Computed values

Q: What does DFT-r2SCAN give for FeRh5Pt6 (#71)?
A: The Fe spin moment magnitude (with SOC) is 3.47 μ_B.

Task: estimate the DFT-r2SCAN result for Ta3Nb4Mn (#123).
Answer: Mn spin moment magnitude (with SOC) 2.85 μ_B

Q: What does r2SCAN+rVV10 give for Cs3LiPu2Br9 (P-3m1)?
A: The Pu spin moment magnitude (with SOC) is 4.97 μ_B and the total spin moment M_spin with spin–orbit coupling (SOC) is 10.71 μB per formula unit.

Q: What does r2SCAN+U give for NaPbMnO4 (Imma)?
A: The Mn spin moment magnitude (with SOC) is 3.41 μ_B.